Calculations on the (001) surface of rock-salt ScSb [Fm-3m] (14.7 Å film) with PBEsol (remark: doubtful: it includes the strain energy of another functional's geometry) yield a γ$_{surf}$ of 0.71 J m⁻².
With PBE+D3(BJ), we obtain for a sheet of KYF2I2 [R3m] (1 layer) (remark: doubtful) a vacuum work function of 6.48 eV.
Calculations on a sheet of SnGeSeTe [Pmc21] (2 layers) with rev-vdW-DF2 (remark: doubtful) yield an energy of cleavage of 0.49 J m⁻².
Calculations on Cu3Sn [P63/mmc] with LDA (VWN) yield a density of states within about 0.2 eV of the Fermi energy of 0.267 states/eV per atom.
With LDA, we obtain for a (100) slab of Ge1 Pb1 S1 Se1 [Pmn2$_{1}$] (8.1 Å thick film) (remark: doubtful: it includes the strain energy of another functional's geometry) a γ$_{surf}$ of 0.39 J m⁻².
With WC, we obtain for a (100) slab of Ge1 Si1 Ti2 [C2/m] (8.7 Å thick film) a density of states within about 0.2 eV of the Fermi energy of 0.703 states/eV per atom.
With PBEsol, we obtain for a germanium-for-gallium substitution (Ge$_{Ga}$) (site 2 of 2) in Al1 As4 Ga2 In1 [P1] (on 1 of 8 sublattice sites) a calculated widest band gap in the vicinity of the Fermi level of 0.511 eV and a calculated E$_{LUMO}$ − E$_{HOMO}$ of 0.000 eV.
With PBE, we obtain for the (11-20) surface of LiNiOS [P3m1] (4.5 Å film) a vacuum work function of 5.05 eV.
Calculations on Ga4 In2 La1 [Cmm2] with PBEsol yield a calculated VBM–CBM gap of 0.00 eV.
With PW91, we obtain for a nitrogen-for-carbon substitution (N$_{C}$) (site 1 of 2) in C3 Ge2 Si5 [I-4m2] (doped with 16.7% nitrogen) a density of states within about 0.4 eV of the Fermi energy of 0.218 states/eV per atom.
Calculations on Ba2 O6 Ti1 Zr1 [P4/mmm] with mBJ (remark: doubtful) yield a directionally averaged hole effective mass (harmonic mean) of 1.516 m_0.
Calculations on neutral oxygen in an interstitial position (O$_{i}$) in Bi2 K1 [Fd-3m] (24-atom simulation cell) with PBEsol (remark: doubtful: the k-mesh, or the interpolation on it, may be too coarse) yield a density of states within about 0.4 eV of the Fermi energy of 0.311 states/eV per atom.
With PBEsol, we obtain for a (010) slab of nickel trialuminide [C2/m] (8.3 Å thick film) a vacuum work function of 4.34 eV.
With PBEsol, we obtain for the (100) surface of HPbOBr [Pnma] (3.6 Å film) an E$_{vac}$ − E$_{CBM}$ of 3.36 eV.
With rev-vdW-DF2, we obtain for a gallium-for-germanium substitution (Ga$_{Ge}$) (site 2 of 2) in Ge2 Sb1 Sc1 Te5 [P3m1] (on 1 of 8 sublattice sites) a lattice parameter a of 4.202 Å, a c lattice constant of 17.11 Å, an average bond length at the dopant site (6 nearest neighbors) of 3.023 Å and a volume change per atom of -0.283 %.
Calculations on a neutral titanium vacancy defect (Vac$_{Ti}$) (3-fold site) in Al2 C4 Ta3 Ti3 [P-3m1] (pure-element reservoirs, 48-atom supercell) with r2SCAN (remark: doubtful) yield a formation enthalpy of 5.20 eV.
Calculations on Zn substituting for Si in B20 CoSi [P213] (1 in 16) with PBEsol yield a lattice parameter a of 4.399 Å, an average bond length at the dopant site (13 nearest neighbors) of 2.553 Å and a volume change per atom of 0.827 %.
With PBEsol, we obtain for a (0001) slab of beta-trigermanium tetranitride [P6$_{3}$/m] (6.2 Å thick film) an E$_{vac}$ − E$_{CBM}$ of 5.27 eV.
Calculations on the (111) surface of L12 MnPt3 [Pm-3m] (15.6 Å film) with PBEsol yield a magnetization M of 1.08 μ_B/atom.
With PW91, we obtain for a (001) film of CuAuSn (about 13 Å thick, with Sb for the outermost Sn) a vacuum work function of 4.72 eV.
Calculations on HfZrNbS6 [Cm] with PET-OMat-S (machine-learned potential) (remark: doubtful: it includes the strain energy of another functional's geometry) yield an enthalpy of formation of -1.33 eV/atom.
Calculations on the (110) surface of chalcopyrite LiInSe2 [I-42d] (8.4 Å film) with revTPSS yield an E$_{vac}$ − E$_{CBM}$ of 3.99 eV.
With PBE, we obtain for a (11-20) slab of C1 N1 Ta1 Zr1 [P3m1] (4.7 Å thick film) a γ$_{surf}$ of 2.86 J m⁻².
Calculations on In6 S1 Se2 Te3 [Cm] with PBE+D3(BJ) yield an atomic volume of 31.4 A^3/atom.